Calculated properties

| Formula | System | Functional | Remark | Result |
|---|---|---|---|---|
| surface reaction Pt(CH2CHCH)_ad → Pt_ad + CH2CHCH_ad on PtSi(011) (Si-terminated, b < a < c axis convention) | - | r²SCAN+rVV10//rev-vdW-DF2 | this method puts whole depositions too far uphill | reaction energy (each species adsorbed separately) 0.06 eV |
| W (110), bare | reaction Mo(CO)6 → Mo(CO)5* + CO* at a full inhibitor layer of butylphosphonic acid (bound by BuPO3H2 → PC4H10O3* + ½ H2; 5.4 per nm²), less one molecule per cell,, 1.48 nm² supercell | r²SCAN+rVV10 | not checked against measurements; other bonds change too; the inhibitors move aside, over an unknown barrier; the reference layer relaxed to a lower form | reaction energy (from the separated reactants to the adsorbed products) -0.73 eV |